Compound & Case & Method & Remark & EB of occupied level 9 (numbered from the HOMO, degenerate levels grouped) [eV] & EB of occupied level 10 (numbered from the HOMO, degenerate levels grouped) [eV] \\
\hline
gaseous GeH(OH)3 & name: trihydroxygermane & G0W0@ωB97X-D3(BJ)//ωB97X-D3(BJ) & not checked against measurements & 31.0 & 31.8 \\